First-principles data

formula, case, functional, remark, band position (harmonic approximation) [cm⁻¹]
"dried amorphous SiO2, with strained, exposed Si and 1.4 free OH per nm²", "band of the bend of OH bonded to Si (one mode per cell) at the reacting site before the step O-H* + HfCl4 → O-HfCl3* + HCl, 1.5 nm² cell", r2SCAN+rVV10, "such values missed their lab check in r2SCAN+rVV10; one small patch, and a learned potential made the glass", 854